Computed values

transition-state theory on optB88-vdW//r²SCAN+rVV10 (no better than guessing on published processes) predicts that the initial uptake of Mo(C6H6)2 with no inhibitor on uncovered Mo(110) compared with OH/NH-terminated β-Si3N4(0001) (6.0 and 6.0 per nm² respectively) (precursor gas at 10 Pa) (remark: r2SCAN+rVV10 missed its lab check on sticking probabilities; first steps on ideal surfaces, not a film's selectivity; the limits are for a further step that takes 1 s or no time; the slab has a lower form; this approach missed its lab check on selectivity; uptake on Mo(110) may be too high; uptake on hydroxylated Si3N4 may be too low) has a lower bound of log10 of the Mo(110)-to-hydroxylated-Si3N4 uptake-rate ratio at 150 °C of 12.5, a lower bound of log10 of the Mo(110)-to-hydroxylated-Si3N4 uptake-rate ratio at 250 °C of 10.9, a lower bound of log10 of the Mo(110)-to-hydroxylated-Si3N4 uptake-rate ratio at 350 °C of 9.8, an upper limit of log10 of the uptake rate on Mo(110) over that on hydroxylated Si3N4 at 150 °C of 14.0, an upper limit of log10 of the uptake rate on Mo(110) over that on hydroxylated Si3N4 at 250 °C of 14.7 and an upper limit of log10 of the uptake rate on Mo(110) over that on hydroxylated Si3N4 at 350 °C of 15.2.